Computed values

Crystal	Space group	Theory	Remark	Result
Sc4RhPdGa2	R-3m	r²SCAN	-	unscreened plasma energy of free electrons 4.79 eV; least unscreened plasma energy over polarisations 4.65 eV; lowest plasmon 13.40 eV; sunlight absorbed by an opaque piece 46 %; daylight through a 10 nm film 48 %; width of hyperbolic range 0.00 eV
NbZr3Sc2N6	C2/m, #12	r²SCAN	-	bulk modulus 254 GPa
Tl2Pb3US6	C2/m	r2SCAN+rVV10	-	net moment 0.0 μB per atom
CsNpOsO6	Imma	r²SCAN	-	net moment 0.0 μB per atom
Ga3Rh2Ca	Cmcm, #63	r²SCAN	-	unscreened plasma energy of free electrons 3.84 eV; least unscreened plasma energy over polarisations 3.36 eV; lowest plasmon 14.13 eV; plasmonic quality −ε1/ε2 at 633 nm 0.35; sunlight absorbed by an opaque piece 40 %; daylight through a 10 nm film 36 %
TiMnLu2O6	P21/c, #14	r2SCAN+U shifted to the HSE06 gap	-	onset of direct absorption at 1 per μm 3.17 eV; calculated onset above band gap 0.03 eV; onset of direct absorption at 10 per μm 3.45 eV; direct absorption at 589 nm 0.00 per μm; efficiency of an ideal solar cell 0.5 μm thick by direct absorption 3.0 %
NbAcCa2O6	Pc, #7	r²SCAN	-	energy of formation -3.4 eV per atom
TcNiBa2O6	R-3m, #166	HSE	-	sizes of the largest moments within atomic spheres (Ni) 1.70 μB; sizes of the largest moments within atomic spheres (Tc) 0.58 μB
MoTe2O7	P21/c	r²SCAN	-	energy above hull 0.0 meV/atom; cohesive energy 4.48 eV/atom; density 5.13 g/cm³; formation energy with spin-orbit coupling -1.459 eV/atom
Sc4TiZn5	P4/mmm	r²SCAN	metallic, and in good metals electrons carry most of the heat	bulk over shear modulus 1.72; longitudinal sound speed 5.48 km/s; transverse sound speed 3.13 km/s; mean sound speed 3.48 km/s; Debye temperature 397 K; minimum lattice thermal conductivity 0.96 W/(m K)
ZnSnS2O8	R-3, #148	r²SCAN	-	electrons per atom (filled shells, S 3p) 1.2; band centre from the valence band top (filled shells, S 3p) -6.26 eV; electrons per atom (filled shells, O 2p) 4.9; band centre from the valence band top (filled shells, O 2p) -3.02 eV
HgInZrI6	P312	r2SCAN+rVV10	-	volume 44 Å³ per atom
K2MnBr5	I4mm	r2SCAN+U+rVV10	-	site moments (Mn) 4.00 μB
YZrS	P4/nmm	r²SCAN	-	electrons per atom (filled shells, Y 4d) 2.0; electrons per atom (filled shells, Zr 4d) 3.0; band centre from the Fermi level (filled shells, Zr 4d) -1.14 eV; electrons per atom (filled shells, S 3p) 4.7; band centre from the Fermi level (filled shells, S 3p) -4.97 eV
Ru12Ca2P7	P-6, #174	r²SCAN	-	states at the Fermi level per eV per atom of its element (Ca 3d) 0.25; states at the Fermi level per eV per atom of its element (Ru 4d) 0.67; states at the Fermi level per eV per atom of its element (P 3p) 0.12
Sc3AlN	Pm-3m	r²SCAN	metallic, and in good metals electrons carry most of the heat	electronic thermal conductivity by Wiedemann Franz at 300 K 33 W/(m K); bulk over shear modulus 1.24; longitudinal sound speed 8.40 km/s; transverse sound speed 5.24 km/s; mean sound speed 5.77 km/s; Debye temperature 667 K; minimum lattice thermal conductivity 1.6 W/(m K)
silver pyrosilicate	C2/m, #12	HSE	-	calculated band gap 1.5 eV
Fe2TaZr	P4/mmm, #123	r²SCAN	-	electrons per atom (filled shells, Zr 4d) 3.2; band centre from the Fermi level (filled shells, Zr 4d) -2.29 eV; electrons per atom (filled shells, Ta 5d) 4.1; band centre from the Fermi level (filled shells, Ta 5d) -2.77 eV; electrons per atom (filled shells, Fe 3d) 6.9; band centre from the Fermi level (filled shells, Fe 3d) -1.98 eV
CrAg2F7	C2/c, #15	r2SCAN+U	-	shear modulus 25.3 GPa; Young's modulus 66.9 GPa; Poisson ratio 0.32; density 5.39 g/cm³; hydrostatic bulk modulus 54.4 GPa; universal anisotropy index 1.6
BiMg2Na2P	P4mm, #99	r²SCAN	-	distance to the next valence band 0.00 eV
Ir6Zn5Ga	Immm	r²SCAN	-	plasma frequency 7.09 eV; rms Fermi velocity 7.54 ×10⁵ m/s; resistivity times mean free path 8.42 ×10⁻¹⁶ Ω m²; lowest plasma frequency 6.88 eV; highest plasma frequency 7.37 eV; resistivity times mean free path along best axis 8.03 ×10⁻¹⁶ Ω m²
Ca2Ti3O8	P63mc	r²SCAN	-	electrons per atom (filled shells, Ti 3d) 1.9; band centre from the valence band top (filled shells, Ti 3d) -3.06 eV; electrons per atom (filled shells, O 2p) 5.0; band centre from the valence band top (filled shells, O 2p) -2.10 eV
AlB2-type Ga2Ba	-	r²SCAN	metallic, and in good metals electrons carry most of the heat	electronic thermal conductivity by Wiedemann Franz at 300 K 8.9 W/(m K); bulk over shear modulus 1.44; longitudinal sound speed 3.86 km/s; transverse sound speed 2.32 km/s; mean sound speed 2.56 km/s; Debye temperature 249 K; minimum lattice thermal conductivity 0.50 W/(m K)
BiCa2Ba2SbS	I4mm, #107	r2SCAN+rVV10	-	calculated band gap 0.8 eV